Calculated properties

Q: What does r²SCAN+D3(BJ)-ATM give for CsMg2GaSe4 (I-42m) (remark: without LO-TO splitting)?
A: The ω_max(Γ) is 254 1/cm.

Task: estimate the MACE-MPA-0 (machine-learned potential) result for SrCdS2O8 (P-3m1) (remark: without LO-TO splitting).
Answer: ω_max(Γ) 1122 1/cm

Q: What does DFT-PBEsol give for Ba2In2O5 (Ima2) (+2% biaxial strain in the (001) plane) (remark: without LO-TO splitting)?
A: The ω_max(Γ) is 612 1/cm.

Q: What does DFT-HSE06 give for RhNiCuAl3 (P4mm) (remark: without LO-TO splitting)?
A: The ω_max(Γ) is 388 1/cm.

Q: What does DFT-r2SCAN give for L12 CrPd3 (Pm-3m) (remark: not the ground state; without LO-TO splitting)?
A: The ω_max(Γ) is 218 1/cm.

Q: What does SevenNet-l3i5 (machine-learned potential) give for Au2PdCuIn2 (P-4m2) (remark: without LO-TO splitting)?
A: The ω_max(Γ) is 159 1/cm.

Task: estimate the DFT-PBEsol result for CaCd4Zn2 (I4/mmm) (remark: without LO-TO splitting).
Answer: ω_max(Γ) 175 1/cm

Q: What does MACE-MPA-0 (machine-learned potential) give for YMn2In (R3m) (remark: without LO-TO splitting)?
A: The ω_max(Γ) is 221 1/cm.